Ga0.75In0.25As/Sn0.09375Ge0.90625 interface, strained to Ge (110)
functional: HSE06+SOC
remark: this method failed a lab check: barrier for electrons
electron barrier from the first layer into the second: 0.0252 eV

Si0.40625Ge0.59375/Si0.75Ge0.25 on Si(001)
functional: HSE06+SOC
electron barrier from the first layer into the second: -0.134 eV
hole barrier from the first layer into the second: 0.356 eV
calculated first layer's gap: 0.713 eV
calculated second layer's gap: 0.935 eV

In0.1875Al0.625Ga0.1875As/Al0.875Ga0.125As0.8125P0.1875 interface, strained to GaAs (001)
functional: HSE06+SOC
electron barrier from the first layer into the second: -0.173 eV
hole barrier from the first layer into the second: 0.290 eV
calculated first layer's gap: 1.83 eV
calculated second layer's gap: 1.95 eV

In0.9375Al0.0625As0.6875Sb0.3125/In0.125Al0.875Sb on In0.125Al0.875Sb(001)
functional: HSE06+SOC
electron barrier from the first layer into the second: 1.36 eV
hole barrier from the first layer into the second: 0.0487 eV
calculated first layer's gap: 0.0800 eV
calculated second layer's gap: 1.49 eV

Pb0.5Ba0.5HfO3/barium zirconate interface, strained to BaZrO3 (001)
functional: a dielectric-dependent hybrid+SOC
remark: this method failed a lab check: barrier for electrons
electron barrier from the first layer into the second: 0.246 eV

Ga0.1875Al0.8125As/Ga0.75Al0.25As interface, strained to GaAs (001)
functional: HSE06+SOC
electron barrier from the first layer into the second: -0.0134 eV
hole barrier from the first layer into the second: -0.330 eV
calculated first layer's gap: 1.97 eV
calculated second layer's gap: 1.62 eV

β-Al0.25In0.25Ga1.5O3/β-Al0.5In0.25Ga1.25O3 interface, strained to β-In0.25Ga1.75O3 (010)
functional: a dielectric-dependent hybrid+SOC
electron barrier from the first layer into the second: 0.230 eV
calculated first layer's gap: 4.90 eV
calculated second layer's gap: 5.07 eV

In0.125Al0.4375Ga0.4375N/Al0.125Ga0.875N on GaN(0001)
functional: HSE06+SOC
electron barrier from the first layer into the second: 0.0195 eV
calculated first layer's gap: 3.55 eV
calculated second layer's gap: 3.47 eV

CdS/Hg0.1875Zn0.4375Mg0.375Se on InP(001)
functional: HSE06+SOC
electron barrier from the first layer into the second: 0.276 eV
hole barrier from the first layer into the second: -0.405 eV
calculated first layer's gap: 2.09 eV
calculated second layer's gap: 1.96 eV

Ga0.75In0.25As/In0.3125Al0.5625Ga0.125As interface, strained to InP (001)
functional: HSE06+SOC
electron barrier from the first layer into the second: 0.547 eV
hole barrier from the first layer into the second: 0.321 eV
calculated first layer's gap: 0.609 eV
calculated second layer's gap: 1.48 eV

gallium arsenide/Ga0.5625Al0.4375As interface, strained to GaAs (110)
functional: HSE06+SOC
electron barrier from the first layer into the second: 0.368 eV
hole barrier from the first layer into the second: 0.248 eV
calculated first layer's gap: 1.30 eV
calculated second layer's gap: 1.92 eV

Ge0.40625Si0.59375/silicon interface, strained to Si0.5Ge0.5 (001)
functional: HSE06+SOC
electron barrier from the first layer into the second: -0.339 eV
hole barrier from the first layer into the second: 0.208 eV
calculated first layer's gap: 0.924 eV
calculated second layer's gap: 0.793 eV